crystal & symmetry & case & method & mean atomic volume [Å3/atom] \\
\hline
Al1 Mg1 Zr8 & P4/m & - & DFT-PBEsol & 21.5 \\
Al4 As7 In4 N1 & R3m & at 2 GPa & HISS & 22.8 \\